First-principles data

Task: estimate the EAM (force field) result for fcc Ni.
Answer: bulk modulus 181 GPa
When Ni (Fm-3m) is measured, the bulk modulus is 177.3 GPa (soft).